[r2SCAN+rVV10] rearranged configuration of the OH-covered amorphous Al₂O₃ surface after exchange of 5.4 OH groups per nm² for F, removal of one surface atom as AlF3(g), 1.11 nm² cell (remark: not checked against measurements; a rebuilt layer, which a real surface needn't reach; an upper bound; one patch of a glass that a learned potential made): removal energy at the easiest site found, with any ligands taken from the surface = 4.05 eV
[LAK on r2SCAN geometries] amorphous InGaZnO4 of low density (4.75 g/cm³), O atom (bonded to 2 In and 1 Ga; 2.86 Å from the defect) at an O vacancy (charge 0; the missing O was bonded to 2 In and 1 Ga; nearest metals In at 1.7 Å, Ga at 1.7 Å, In at 1.8 Å, Zn at 3.4 Å and In at 3.8 Å) (remark: such values missed their lab check; a learned potential made the glass): oxygen-17 quadrupolar coupling C_Q = 4.87 MHz
[rev-vdW-DF2] β-phase Si₃N₄ (0001) surface with areal densities of 6.0 NH₂/nm² and 6.0 NH/nm², band of the antisymmetric N-H stretch of weakly hydrogen-bonded NH2 bonded to Si (2 modes per cell) at the reacting site after the step N-H* + Si(nPr)Cl3 → N-Si(nPr)Cl2* + HCl, 1.5 nm² cell (remark: not checked against measurements; the product may have lower forms): infrared intensity I⊥ (per cell, field perpendicular to the surface plane) = 22 km/mol
[harmonic transition-state theory on RPBE//rev-vdW-DF2] formation of CH₃NCCH₂* and H* from adsorbed CH₃CNCH₃ on (010)-oriented ScSi with Sc/Si surface termination (Miller indices for c < a < b) (remark: the program warned about an electronic state): decadic logarithm of the forward rate coefficient in s⁻¹ at 200 °C = 1.3, decadic logarithm of the forward rate coefficient in s⁻¹ at 300 °C = 3.1, decadic logarithm of the forward rate coefficient in s⁻¹ at 400 °C = 4.4
[r²SCAN] amorphous phase of In-Ga-Zn-O with 1:3:2 cation stoichiometry, Ga atom (bonded to 4 O; 3.69 Å from the defect) at an O vacancy holding two H (charge +2; as one H on metal and a hydroxyl; the missing O was bonded to 2 In, 1 Ga and 1 Zn; nearest metals Ga at 1.7 Å, In at 2.2 Å, Zn at 2.6 Å, In at 2.7 Å and Ga at 3.7 Å) (remark: not checked against measurements; a learned potential made the glass; without the cell's charged background, about 0.2 eV higher per unit of positive charge; with the core hole its sign may differ): initial-state contribution to the Ga 1s binding energy shift from the average over Ga atoms in the defect-free film = 0.43 eV, initial-state ΔBE(Ga 1s) vs. the same atom without the defect = 0.09 eV
[r2SCAN+rVV10 on rescaled rev-vdW-DF2 geometries] outward N diffusion at NiSi₂(111) (Si-terminated), 2.0 N atoms/nm², from its most stable site up to 2.58 Å deep to that on the surface (remark: not checked against measurements; a whole plane shifted sideways, so it may depend on the slab's size): overall ΔE‡ (no ZPE correction) = 0.92 eV
[B3LYP-D4/C-PCM] the third intermediate in the aqueous cleavage of the Si-O bond of SiF2-O in the ring SiF2O(SiH2O)3 (a cluster model of SiO2) by HF with H3O⁺, 3 further explicit waters, etchant at 1 mol/L, its parts already together, associative path; at this point: adduct: Si–O_LG distance (LG: leaving group) = 1.765 Å
[r²SCAN] amorphous phase of In-Ga-Zn-O with 1:3:6 cation stoichiometry, Zn atom (bonded to 4 O; 3.84 Å from the defect) (the higher in shift of 2 such) at an O vacancy holding one H (charge -1; as H on metal; the missing O was bonded to 2 Ga and 1 Zn; nearest metals Ga at 1.8 Å, Zn at 2.0 Å, Ga at 2.4 Å, Zn at 2.5 Å and Zn at 3.1 Å) (remark: not checked against measurements; a learned potential made the glass; it may ionize in a larger cell; metals trap two of the electrons, and in HSE06 such forms are almost never as stable as charge +1; without the cell's charged background, about 0.2 eV higher per unit of positive charge; with the core hole its sign may differ): initial-state contribution to the Zn 1s binding energy shift from the average over Zn atoms in the defect-free film = 0.32 eV, initial-state ΔBE(Zn 1s) vs. the same atom without the defect = -0.01 eV
[TASK] missing O atom near the interface of amorphous HfO₂ with amorphous InGaZn₄O₇, 1.0 Å into the amorphous HfO2 from interface 1, at a site bonded to 2 Hf + 1 Zn (remark: one site in one model; one charge is only metastable; the defect moves or rebonds away from this site; not converged with the cell's size; a charge may be bound only by the small cell; a lower structure may be missing; the same calculation in HSE06 missed its lab check): (+2/+1) charge transition level above the a-InGaZn₄O₇ VBM = 4.43 eV
[r²SCAN] a-Ga-Zn-O (cation ratio Ga:Zn = 2:1), O atom (bonded to 3 Zn; 1.88 Å from the defect) at interstitial H (charge -1; as a hydroxyl; nearest metals Zn at 2.6 Å, Zn at 2.6 Å, Zn at 2.6 Å, Zn at 2.7 Å and Zn at 2.7 Å) (remark: such values missed their lab check; a learned potential made the glass; metals trap two of the electrons, and in HSE06 such forms are almost never as stable as charge +1; includes a lasting rearrangement of the glass): oxygen-17 quadrupolar coupling C_Q = 2.25 MHz, EFG asymmetry parameter η = 0.35
[CCSD(T)//ωB97X-D3(BJ)] gaseous GeF3(OH), name: trifluoro(hydroxy)germane (remark: not checked against measurements): vertical ionisation energy (VIE) = 13.73 eV, adiabatic ionization energy = 12.68 eV, AEA = 0.89 eV, VDE (anion) = 3.34 eV
[DD-PBE0] substitutional nitrogen impurity (N_O) in an amorphous oxide of In and Zn in the atomic ratio 1:1, at an O site originally bonded to In at 2.10 Å, In at 2.14 Å, In at 2.17 Å, In at 2.18 Å, Fermi level at the conduction band minimum, against ½N2 and ½O2 (remark: a learned potential made the glass; not checked against measurements, and a related check on crystals missed; a single hole may be bound too weakly; one site in one model): energy of formation for charge state 0 = 5.03 eV
[HSE06 on r2SCAN geometries] amorphous phase of In-Ga-Zn-O with 4:1:1 cation stoichiometry, O atom (neighbours Zn at 2.04 Å (which has 4 O), In at 2.09 Å (5 O), Ga at 2.11 Å (5 O), In at 2.16 Å (6 O); 2.79 Å from the defect) at interstitial H (charge -1; as H on metal; nearest metals In at 1.9 Å, In at 2.1 Å, In at 2.9 Å, In at 3.0 Å and Zn at 3.4 Å) (remark: such values missed their lab check; a learned potential made the glass; usually not the lowest form at this charge): oxygen-17 quadrupolar coupling C_Q = -2.01 MHz, EFG asymmetry parameter η = 0.70
[PBEsol on r2SCAN+rVV10 geometries] rocksalt MgO/BeO (001) superlattice, 7 and 1 cation planes in turn, stress-free, space group P21, pseudocubic axes a ≤ b (remark: not checked against measurements; functionals give different space groups): average BEC of O along a = -1.93 e, average Born effective charge of O along the b axis = -1.96 e, mean O Born charge Z* parallel to the c axis = -1.97 e
[PBEsol at r2SCAN's lattice] wurtzite GaN [P63mc], B on Ga's site next to Mg on Ga's site, charge -1, C1 symmetry, local vibrational mode: the highest of 8: harm. freq. = 799 cm^-1
[HSE] C vacancy near the interface of SiO2 on 4H-SiC(11-20), 2.2 Å into the 4H-SiC from interface 2, at a site bonded to 4 Si (remark: one site in one model; the defect moves or rebonds away from this site; this method missed its lab check; includes rebonding): optical charge-transition level from charge +2 to +1, relative to the 4H-SiC VBM = 2.81 eV, E_relax after vertical transition (+2 → +1) = 2.72 eV, ΔQ = (Σ mi ΔR_i²)^½ between charge states +2 and +1 = 6.9 amu^½ Å
[r²SCAN] interstitial F at the (211) twin boundary in C11b MoSi₂, one solute atom per 0.85 nm² (remark: not checked against measurements): interstitial segregation energy from bulk MoSi₂ at the lowest-energy segregation site (negative if exothermic) = -3.06 eV
[HSE] HfO₂ with the monoclinic P21/c structure, Ni acceptors on 6.25% of the cation sublattice, O-site vacancies (3.12%) providing charge compensation, stress-free, one quasi-random Hf30Ni2O62 cell (remark: not checked against measurements): mean electronic dielectric constant = 4.20
[RPBE] diffusion of the Si self-interstitial along the (131) twin boundary in C54 TiSi2, with a the shortest axis and c the longest (remark: not checked against measurements): ΔE_seg (reference: same defect in bulk TiSi₂, negative = segregation favored) = -0.25 eV
[LAK on r2SCAN geometries] hexagonal SiC (4H, P6₃mc) with 1.3×10²¹ Ga atoms/cm³ occupying 2.78% of the Si positions, periodic array of neutral dopants, site beside 4 C (hexagonal), at the undoped r2SCAN lattice, site symmetry 3m, no spin-orbit coupling (remark: not checked against measurements; another form is close in energy, and other methods may prefer it): change in energy on doping of the lowest level arising from the conduction band edge splitting = 0.064 eV, spectral weight of the lowest level formed by splitting of the conduction band edge Ec = 85 %, dopant-induced shift of the second-lowest CBM sublevel = 0.270 eV, spectral weight of the second-lowest level of the split conduction band edge = 14 %
[GGA-PBEsol] vacancy-compensated Y-doped Pca2₁ Hf₀.₅Zr₀.₅O₂, Y on 6.25% of cation sites and vacancies on 1.56% of O sites, (111) film at -2% biaxial strain, one quasi-random Hf15Zr15Y2O63 cell, uniform polarization reversal with oxygen crossing the cation planes, through Pbcm (remark: the same calculation in r2SCAN+rVV10 missed its lab check; real films switch at far lower fields): ideal coercive field from the steepest point of the switching energy profile, forward = 16.3 MV/cm, backward intrinsic coercive field (maximum-slope estimate from the switching path) = 15.1 MV/cm
[RPBE on rescaled rev-vdW-DF2 geometries] substitutional Ru on one Al site 4.7 Å below the Al-terminated θ-CuAl₂(001) surface (remark: the same calculation in rev-vdW-DF2 missed its lab check on pure metals): E_f(Ru_Al) with respect to solid Ru and Al = -0.15 eV
[rev-vdW-DF2] Mg_Ir defect 0.3 Å beneath the Al/Ir-terminated (110) surface of IrAl: perpendicular height of magnesium measured from the outermost atoms of the clean surface = 0.44 Å, Mg offset from the lattice site = 0.69 Å, shortest Mg–Ir distance = 2.81 Å, shortest Mg–Al distance = 2.86 Å, partial charge on Mg from Bader analysis = 1.39 e, Δr_max (host atoms) = 0.28 Å
[r2SCAN-D4//PBE0-D3(BJ)] the gas-phase reaction W(CO)5 → W(CO)4 + CO (remark: this method missed its lab check): enthalpy of bond dissociation at 298 K = 200.3 kJ mol⁻¹
[transition-state theory on optB88-vdW//r2SCAN+rVV10] clean Mo(110), reaction SiH2(NEt2)2 → SiH(NEt2)2* + H* (SiH2(NEt2)2 = bis(diethylamino)silane) at a full inhibitor layer of aniline (bound by aniline → C6H6N* + ½ H2; 2.6 per nm²), 1.54 nm² cell, gas at 10 Pa (remark: not checked against measurements; with estimated vibrations): log10 of the forward rate constant from the adsorbed state (s⁻¹) at 250 °C = -4.9
[r²SCAN] W-site P at the symmetric tilt grain boundary with (103) boundary plane and [010] tilt axis in C11b WSi₂, substituting for W 2.1 Å from the boundary plane, one solute atom per 1.00 nm² (remark: not checked against measurements): segregation energy relative to a substitutional site in bulk WSi₂ (negative = favorable segregation) = -1.57 eV
[r2SCAN+rVV10] a shorted capacitor of monoclinic (P21/c) HfO2 (001) between W(110) electrodes, 8 cation planes thick, clamped to the polar phase's lattice, twofold axis a along the polar phase's long axis, bcc W strained to fit the film, abrupt single-domain model (remark: not checked against measurements): total energy of the capacitor minus that of its polar-film counterpart = 1 meV per formula unit, part of the energy relative to the polar capacitor that comes from the two interfaces and the field = 0.39 J/m²
[optB88-vdW//rev-vdW-DF2] *CH₃CHCHC → *CH₂CHCHC + *H over Ir(211) (remark: not checked against measurements): ΔEr (each adsorbed species calculated separately) = -0.53 eV
[B2GP-PLYP-D3(BJ)//ωB97X-D3(BJ)] gas-phase dissociative ionization e⁻ + GeMe2F → GeMe2 + F⁺ + 2 e⁻ (remark: not checked against measurements; a structure keeps a stray imaginary mode): reaction threshold energy from thermochemistry at 0 K = 21.75 eV
[PBE0-D3(BJ)/SMD//B3LYP-D4] cleavage of the Si–H bond in the Si(SiH₃)₃–H cluster model of silicon by F⁻ in aqueous solution, 3 further explicit waters, etchant at 1 mol/L, direct path with no adduct (remark: this method missed its lab check; the change with temperature is unreliable): lg(k/s⁻¹) per bond from Eyring theory at 80 °C and c(etchant) = 1 mol/L = -8.1
[ωB97M-V//ωB97X-D3(BJ)] gaseous Se(NEtMe)(OH), name: (ethylmethylamido)(hydroxo)selenium: Se 4p contribution to the orbital from which the electron is removed in vertical ionisation = 80 %, O 2p contribution to the orbital from which the electron is removed in vertical ionisation = 7 %, N 2p contribution to the orbital from which the electron is removed in vertical ionisation = 5 %, r.m.s. radius of the orbital that loses an electron on vertical ionisation = 1.6 Å
[r²SCAN] an extra Ru atom in amorphous sp²-bonded BN, charge +2, Fermi level at mid-gap, mean over cells' lowest sites (remark: not checked against measurements; the glass is a bond-switching model; the glass settled further in some cells): solution energy relative to bulk Ru = 4.02 eV, solution energy relative to a free ruthenium atom = -2.25 eV